{"compound": "K2FeSiO4", "space_group": "Pc, no. 7", "method": "r2SCAN+U", "ρ [g cm⁻³]": 3.21, "E_hull (compound itself excluded from the hull) [meV per atom]": -6}
{"compound": "K2PtI6", "space_group": "P4/mnc, no. 128", "method": "DFT-PBE", "ρ [g cm⁻³]": 4.74, "E_hull (compound itself excluded from the hull) [meV per atom]": -19, "cohesive energy per atom [eV per atom]": 2.45, "observed": "K2PtI6 (Fm-3m): density 5.18 g/cm³"}
{"compound": "NaBF4", "space_group": "Cc", "method": "DFT-PBE", "ρ [g cm⁻³]": 1.36, "E_hull (compound itself excluded from the hull) [meV per atom]": 26, "cohesive energy per atom [eV per atom]": 4.92, "observed": "NaBF4 (orthorhombic, Cmcm): density 2.47 g/cm³ (293 K)"}
{"compound": "ThPt4Ge12", "space_group": "Im-3", "method": "DFT-PBE", "ρ [g cm⁻³]": 9.49, "E_hull (compound itself excluded from the hull) [meV per atom]": 2, "cohesive energy per atom [eV per atom]": 4.70, "density of states at the Fermi level [per eV per atom]": 0.46}
{"compound": "CdZnS2", "space_group": "I-42d, no. 122", "method": "r2SCAN+rVV10", "ρ [g cm⁻³]": 4.57, "E_hull (compound itself excluded from the hull) [meV per atom]": 7, "cohesive energy per atom [eV per atom]": 3.16}
{"compound": "Lu2Bi2Hf3S12", "space_group": "C2/m, no. 12", "method": "r2SCAN+rVV10", "ρ [g cm⁻³]": 5.90, "E_hull (compound itself excluded from the hull) [meV per atom]": 62, "cohesive energy per atom [eV per atom]": 5.28}
{"compound": "PbBiO2Br", "space_group": "Cmcm", "method": "r2SCAN+rVV10", "ρ [g cm⁻³]": 8.62, "E_hull (compound itself excluded from the hull) [meV per atom]": -73, "cohesive energy per atom [eV per atom]": 3.95}
{"compound": "AlHTe", "space_group": "P213, no. 198", "method": "DFT-r2SCAN", "ρ [g cm⁻³]": 3.58, "E_hull (compound itself excluded from the hull) [meV per atom]": 62, "cohesive energy per atom [eV per atom]": 3.01}
{"compound": "Co5Se4I2", "space_group": "P-3m1", "method": "r2SCAN+rVV10", "ρ [g cm⁻³]": 6.86, "E_hull (compound itself excluded from the hull) [meV per atom]": 74, "cohesive energy per atom [eV per atom]": 3.73, "density of states at the Fermi level [per eV per atom]": 0.41}
{"compound": "Th2AsN2", "space_group": "P-3m1", "method": "r2SCAN+rVV10", "ρ [g cm⁻³]": 9.16, "E_hull (compound itself excluded from the hull) [meV per atom]": 46, "cohesive energy per atom [eV per atom]": 6.83, "density of states at the Fermi level [per eV per atom]": 0.54}
{"compound": "Er4Sc2O9", "space_group": "C2/m", "method": "DFT-r2SCAN", "ρ [g cm⁻³]": 8.00, "E_hull (compound itself excluded from the hull) [meV per atom]": 28}
{"compound": "NaPbP2Se6", "space_group": "R3, no. 146", "method": "DFT-r2SCAN", "ρ [g cm⁻³]": 4.60, "cohesive energy per atom [eV per atom]": 3.01, "density of states at the Fermi level [per eV per atom]": 0.415}
{"compound": "K3Fe2Cl9", "space_group": "Cm, no. 8", "method": "r2SCAN+U+rVV10", "ρ [g cm⁻³]": 2.64}
{"compound": "CeOs2Ir2B4", "space_group": "P-4, no. 81", "method": "DFT-PBE", "ρ [g cm⁻³]": 13.55, "E_hull (compound itself excluded from the hull) [meV per atom]": 23, "cohesive energy per atom [eV per atom]": 7.24, "density of states at the Fermi level [per eV per atom]": 0.82}
{"compound": "Ba3ThSnS7", "space_group": "P63, no. 173", "method": "DFT-r2SCAN", "ρ [g cm⁻³]": 4.27, "E_hull (compound itself excluded from the hull) [meV per atom]": 79, "cohesive energy per atom [eV per atom]": 4.91}
{"compound": "RbLaNb2O7", "space_group": "P4/mmm, no. 123", "method": "DFT-r2SCAN", "ρ [g cm⁻³]": 5.15, "E_hull (compound itself excluded from the hull) [meV per atom]": 20, "cohesive energy per atom [eV per atom]": 6.49}
{"compound": "EuZnAsF", "space_group": "P4/nmm, no. 129", "method": "DFT-r2SCAN", "ρ [g cm⁻³]": 6.95, "E_hull (compound itself excluded from the hull) [meV per atom]": -13, "cohesive energy per atom [eV per atom]": 3.92}
{"compound": "Zr2CS", "space_group": "P-6m2, no. 187", "method": "DFT-r2SCAN", "ρ [g cm⁻³]": 6.06, "E_hull (compound itself excluded from the hull) [meV per atom]": 28, "cohesive energy per atom [eV per atom]": 7.01, "density of states at the Fermi level [per eV per atom]": 0.13, "observed": "Zr2CS (P63/mmc): density 6.2 g/cm³"}
{"compound": "KCu2Au3", "space_group": "P6/mmm", "method": "DFT-r2SCAN", "ρ [g cm⁻³]": 11.00, "E_hull (compound itself excluded from the hull) [meV per atom]": 45, "cohesive energy per atom [eV per atom]": 3.30, "density of states at the Fermi level [per eV per atom]": 0.26}
{"compound": "As2S3IBr2", "space_group": "P1", "method": "r2SCAN+D4", "ρ [g cm⁻³]": 3.44, "E_hull (compound itself excluded from the hull) [meV per atom]": 158}
{"compound": "eta-Ta2N3", "space_group": "Pnma", "method": "DFT-r2SCAN", "ρ [g cm⁻³]": 13.49, "E_hull (compound itself excluded from the hull) [meV per atom]": 55, "cohesive energy per atom [eV per atom]": 7.29, "density of states at the Fermi level [per eV per atom]": 0.26}
{"compound": "Ac2MgFeO6", "space_group": "C2/m, no. 12", "method": "r2SCAN+U", "ρ [g cm⁻³]": 8.40, "E_hull (compound itself excluded from the hull) [meV per atom]": 1}
{"compound": "Nb5Pd4P4", "space_group": "I4/m, no. 87", "method": "DFT-PBE", "ρ [g cm⁻³]": 8.52, "E_hull (compound itself excluded from the hull) [meV per atom]": 20, "cohesive energy per atom [eV per atom]": 5.67, "density of states at the Fermi level [per eV per atom]": 0.45}
{"compound": "FeSbO4", "space_group": "P21212, no. 18", "method": "r2SCAN+U", "ρ [g cm⁻³]": 6.14, "E_hull (compound itself excluded from the hull) [meV per atom]": 5, "observed": "FeSbO4 (rutile, P42/mnm): density 6 g/cm³ (powder)"}
{"compound": "Na2GeTeO6", "space_group": "R-3", "method": "DFT-r2SCAN", "ρ [g cm⁻³]": 5.45, "cohesive energy per atom [eV per atom]": 4.10}
{"compound": "Li6Mg7Ge2As4", "space_group": "P3m1", "method": "DFT-r2SCAN", "ρ [g cm⁻³]": 2.99, "E_hull (compound itself excluded from the hull) [meV per atom]": 15, "cohesive energy per atom [eV per atom]": 2.83}
{"compound": "CaCO3", "space_group": "P-62c, no. 190", "method": "optB86b-vdW", "ρ [g cm⁻³]": 2.65, "E_hull (compound itself excluded from the hull) [meV per atom]": 37, "observed": "CaCO3 (calcite (Iceland spar), R-3c): density 2.7 g/cm³ (290 K)"}
{"compound": "Ba2TeBrCl2", "space_group": "I4/mmm, no. 139", "method": "DFT-r2SCAN", "ρ [g cm⁻³]": 4.18, "E_hull (compound itself excluded from the hull) [meV per atom]": 69, "cohesive energy per atom [eV per atom]": 4.13}
{"compound": "Fe2Ir3Al", "space_group": "P-3m1, no. 164", "method": "DFT-r2SCAN", "ρ [g cm⁻³]": 14.69, "cohesive energy per atom [eV per atom]": 6.19, "density of states at the Fermi level [per eV per atom]": 0.33}
{"compound": "KTaF6", "space_group": "P63/mmc, no. 194", "method": "DFT-r2SCAN", "ρ [g cm⁻³]": 2.95, "E_hull (compound itself excluded from the hull) [meV per atom]": 14}
{"compound": "MgNi11", "space_group": "C2/m", "method": "DFT-r2SCAN", "ρ [g cm⁻³]": 8.52, "E_hull (compound itself excluded from the hull) [meV per atom]": 41, "cohesive energy per atom [eV per atom]": 4.41, "density of states at the Fermi level [per eV per atom]": 1.03}
{"compound": "NbV2O7", "space_group": "R-3m, no. 166", "method": "DFT-r2SCAN", "ρ [g cm⁻³]": 2.70, "E_hull (compound itself excluded from the hull) [meV per atom]": 35, "cohesive energy per atom [eV per atom]": 6.23, "density of states at the Fermi level [per eV per atom]": 0.22}